First-principles data

formula & case & functional & remark & reaction energy (each species adsorbed separately) [eV] \\
\hline
dissociation of adsorbed SiBr$_{2}$I into SiBrI* and Br* on Si-terminated TaSi$_{2}$(10-12) & - & r2SCAN+rVV10//rev-vdW-DF2 & not checked against measurements & -0.38 \\
reaction H2* → 2 H* on Ru(0001) precovered with 1.9 dmbd per nm² & 1.59 nm² cell, dmbd: 2,3-dimethylbutadiene & r2SCAN+rVV10//rev-vdW-DF2 & not checked against measurements; an adsorbed state may be short-lived & -0.85 \\